formula; space group; system; method; vacuum work function [eV]
RhAl; Pnma; (011) surface; r2SCAN; 4.6
NiRh2Bi6 (100); No. 14; ISPIN = 1; r2SCAN; 4.0
Ni2AlSi; P63/mmc; (10-11) surface, no spin; r2SCAN; 4.4
Ba2ScIrO3 (010); No. 63; -; r2SCAN; 2.5
Ta2Zn2N (01-11); No. 164; -; r2SCAN; 4.0
Ti4WSi5As5 (001); No. 85; -; r2SCAN; 5.1
URh6Sn (111); No. 123; -; r2SCAN; 4.1
CsCl-type LiPd; Pm-3m; (310) surface; r2SCAN; 3.6
Y3O2 (0001); No. 194; -; r2SCAN; 2.2
Ti3Ir2AlB4 (10-18); No. 194; -; r2SCAN; 4.5
Fe3Cd2B (100); No. 213; -; r2SCAN; 4.0
La3Ni4O12 (01-12); No. 167; -; r2SCAN; 4.7
Ti2Ni3Sb3 (100); No. 44; ISPIN = 1; r2SCAN; 4.4
SmPt2Ge; Pnma; (110) surface; LDA; 4.3
BaPtGa (11-22); No. 187; -; r2SCAN; 2.8
Ta4Nb3Te14 (100); No. 40; -; r²SCAN+rVV10; 5.1
PdAl2 (110); No. 225; -; r2SCAN; 4.6
B2 nickel beryllide (110); -; -; r2SCAN; 5.2
AgBi2Te4 (0001); No. 166; -; r²SCAN+rVV10; 5.3
TaS3; P21/m; (101) surface; r²SCAN+rVV10; 5.3
Ni2Ga2Ge (01-11); No. 164; ISPIN = 1; r2SCAN; 4.3
Ca6NiAu5 (113); No. 123; ISPIN = 1; r2SCAN; 2.8
V2Mn3As3 (10-10); No. 193; -; r²SCAN+rVV10; 4.0
NbMoSe (001); No. 129; -; r²SCAN+rVV10; 4.0
FeAl2Si (0001); No. 194; ISPIN = 1; r2SCAN; 3.2
TiW2Cd (001); No. 129; -; r2SCAN; 3.8
NdNi2Si2 (112); No. 139; ISPIN = 1; r2SCAN; 4.1
NiIn3 (02-21); No. 164; ISPIN = 1; RPBE; 3.8
KZr4Ge4Sb2Te2 (001); No. 139; -; r²SCAN+rVV10; 2.1
Ir6Pt2B8IBr2 (001); No. 2; -; r2SCAN; 5.6
Co2NiPt3 (12-1); No. 11; -; r2SCAN; 5.0
HfAu2 (110); No. 139; -; r2SCAN; 4.5